DFT results

compound, case, theory, remark, energy of the heaped or upright form less the flat-lying form [eV]
Sb6/Ti(0001), prior to any reaction with the substrate, PBEsol, "the same calculation in r2SCAN+rVV10 missed its lab check; a larger cell may hold a lower, longer shape; the program warned about an electronic state; the slab's magnetism may be an artefact", 4.53
Cu_2/ML-MoS2 (ML = monolayer), prior to any reaction with the substrate, PBEsol, the same calculation in r2SCAN+rVV10 missed its lab check, 0.08
Sb_5 cluster on Si(111):H with each top-layer Si atom bonded to one H, prior to any reaction with the substrate, rev-vdW-DF2, the same calculation in r2SCAN+rVV10 missed its lab check; rests on an intact structure that is metastable against reacting with the surface, -0.85
"supported Rh_4 cluster on bare θ-TaN(0001), Ta-terminated", prior to any reaction with the substrate, PBEsol, "the same calculation in r2SCAN+rVV10 missed its lab check; a larger cell may hold a lower, longer shape", 3.73
Ir4/Rh(111), prior to any reaction with the substrate, r²SCAN+rVV10, this method missed its lab check; the slab's magnetism may be an artefact, 0.92
6-atom Rh cluster on a single sheet of h-BN, prior to any reaction with the substrate, PBEsol, the same calculation in r2SCAN+rVV10 missed its lab check, -2.47
"a 4-atom Ag cluster on bare TiN(111), ending in Ti", unreacted with the surface, PBEsol, "the same calculation in r2SCAN+rVV10 missed its lab check; a larger cell may hold a lower, longer shape; the program warned about an electronic state; the slab's magnetism may be an artefact", 1.29
Nb_4/ML-WSe2 (ML = monolayer), prior to any reaction with the substrate, rev-vdW-DF2, the same calculation in r2SCAN+rVV10 missed its lab check, -0.20
Ta_2/ML-WS2 (ML = monolayer), prior to any reaction with the substrate, HSE06+D3(BJ)//r²SCAN+rVV10, "the same calculation in r2SCAN+rVV10 missed its lab check; a much lower form may have been missed; rests on an intact structure that is metastable against reacting with the surface; the heaped form may be barely stable, or a saddle", 1.55
5-atom copper cluster on the α-cristobalite SiO2(101) surface functionalized with 4.9 NH2 groups per nm², prior to any reaction with the substrate, PBEsol, "the same calculation in r2SCAN+rVV10 missed its lab check; may include a change of the surface itself; the surface is metastable, as it has a lower form; the flat form isn't level", -0.54
Cu_6 on bare Ge(100)-p(2×2) with tilted (buckled) dimers, prior to any reaction with the substrate, r²SCAN+rVV10, this method missed its lab check; an atom lies within the surface, 0.10
a 6-atom Ti cluster on bare α-Al2O3(0001), unreacted with the surface, r²SCAN+rVV10, this method missed its lab check; the program warned about an electronic state; the flat form isn't level, -0.01
4-atom Ti cluster on bare W-terminated WC(0001), prior to any reaction with the substrate, RPBE, the same calculation in r2SCAN+rVV10 missed its lab check, 2.13
Au_6 on clean TiC(100), prior to any reaction with the substrate, RPBE, the same calculation in r2SCAN+rVV10 missed its lab check, -0.78
tungsten cluster (n = 2) on a bare alpha-phase MoO3(010) substrate, prior to any reaction with the substrate, HSE06+D3(BJ)//r²SCAN+rVV10, the same calculation in r2SCAN+rVV10 missed its lab check; a much lower form may have been missed; the program warned about an electronic state, 4.18
a 4-atom Co cluster on monolayer MoSe2, unreacted with the surface, PBEsol, the same calculation in r2SCAN+rVV10 missed its lab check; rests on an intact structure that is metastable against reacting with the surface, -1.50